First-principles data

* ZnInGaO4 in R3m, As_Zn center, ordered model, q = +1: HSE06 (partly with r2SCAN force constants) + T-matrix (remark: not checked against measurements; the defect's scattering is probably a little low; a weak resonance can come from the cell's size; the real, disordered material conducts heat much less well) phonon frequency at the scattering resonance 1.9 THz
* amorphous SiO2 film surface with an areal OH density of 4.1/nm², inhibitor layer of phenol (bound by phenol + OH* → C6H5O* + H2O), surface cell area 1.45 nm², 0.7 molecules nm⁻²: r2SCAN+rVV10 (remark: one patch of a glass that a learned potential made; the slab has a lower form; this layer may not form) fraction of the surface shadowed by the molecules' van der Waals spheres 0.19, diameter of the largest opening between the molecules 9.8 angstrom, mean height of the topmost atoms of the molecules above the surface 3.2 angstrom
* Si(100)-(2×1) surface with one OH and one H per dimer and all OH groups aligned on one side of the row, MoO2Cl2 adsorbed on a full inhibitor layer of (dimethylamino)trimethylsilane (bound by SiMe3(NMe2) + H* → SiC3H9* + C2H7N; 3.4 per nm²), cell footprint 1.18 nm², gas pressure set to 10 Pa: transition-state theory on optB88-vdW//r2SCAN+rVV10 (remark: not checked against measurements; with estimated vibrations) log10 θ_eq of the intact molecule at 400 °C, neglecting reactions -10.1
* Sn(iPr)(NMe2)3 adsorbed on hydroxylated α-Al2O3(0001), with 15.3 bridging OH per nm², not dissociated, surface concentration 0.73E14 cm-2: ωB97M-V//r2SCAN+rVV10 (remark: not checked against measurements) electronic adsorption energy ΔE_ads, exothermic negative -1.12 eV
* reaction MoH(Cp)* → MoH* + (Cp)* on Mo(111): RPBE//rev-vdW-DF2 reaction barrier measured from the adsorbed reactant 1.37 eV
* isolated slab with 2 metal-atom layers built from bulk P21/c HfO2 in the (001) orientation, H2O uptake: 2 per 26 Å² per face: r2SCAN+rVV10 (remark: not checked against measurements) excess energy over the bulk monoclinic (P21/c) polymorph and free H2O molecules at 0 K -38.2 meV per cation
* the gas-phase dissociative ionization e⁻ + SiH2(iBu) → SiH2 + iBu⁺ (rearranged) + 2 e⁻: PBE0-D3(BJ)//ωB97X-D3(BJ) (remark: not checked against measurements) E_th (thermochemical, 0 K) 9.22 eV
* the gas-phase reaction Co(MeCp)(CO)2 + H2 → CoH(CO)2 + MeCpH: PBE0-D3(BJ) (remark: not checked against measurements; a ground state's spin is unsure) reaction enthalpy at 298 K 204.9 kJ/mol, reaction entropy change at 298 K, 1 bar 97 J/(mol K)
* AlCl + H → Al + HCl (all species adsorbed on Ru(0001)): harmonic transition-state theory on r2SCAN+rVV10//rev-vdW-DF2 (remark: the same calculation in rev-vdW-DF2 missed its lab check on barriers; no saddle was found on the path) log10(k_f/s⁻¹) at 200 °C, per site at unit coverages -11.6, log10(k_f/s⁻¹) at 300 °C, per site at unit coverages -7.0, log10(k_f/s⁻¹) at 400 °C, per site at unit coverages -3.8, log10 of the reverse reaction rate per site in s⁻¹ at unit coverages and 300 °C 12.2
* Ti-containing symmetric tilt CSL boundary Σ13 (320)[001] in fcc-Cu, dopant on Cu site, 1.45 dopant atoms/nm²: r²SCAN min. Ti-Cu interatomic distance, d_min 2.68 angstrom, QTAIM (Bader) atomic charge of the Ti solute 1.43 e, normal expansion relative to the clean grain boundary 0.06 angstrom
* beta-Si3N4, C_N center, N sublattice position coordinated by 3 Si atoms, mean separation 1.73 Å, total spin magnetization 1 μB (charge state 0), 0 μB (charge state -1), metastable state of the -1 defect: DD-r2SCAN offset ΔQ of the potential energy curve minima for charge states 0 and -1 0.97 amu^½ Å, largest shift in atomic position between the relaxed 0 and -1 charge states 0.10 angstrom
* gas-phase reaction AuMe3(NMe3) → AuMe3 + NMe3: PBE0-D3(BJ) Au-N bond distance to the departing ligand in the reactant complex 2.253 angstrom, Wiberg-Mayer bond order to the leaving group (total) 0.21, compliance-based force constant of the bond that breaks 105 N/m, Σq_Bader over the atoms of the leaving ligand, reactant state 0.19 e, non-ZPE-corrected dissociation energy to fragments in their unrelaxed geometries 141 kJ/mol